With GW (G0W0 from PBE), we obtain for the RbBrF2(11-20) surface (R-3m) (6.8 Å thick film) (remark: doubtful) a computed band gap of 7.8 eV.